DFT results

compound  system  functional  remark  charge state of lowest formation energy over the whole Si band gap [e]
O dangling bond (backed by one Si) with added F near the interface of SiO2 on Si(001) (model 3)  a-SiO2 side of interface 1, d = 5.4 Å  HISS  one site in one model; shallow levels aren't counted; a lower structure may be missing; the passivant doesn't stay bonded at the defect; the defect moves or rebonds away from this site  -1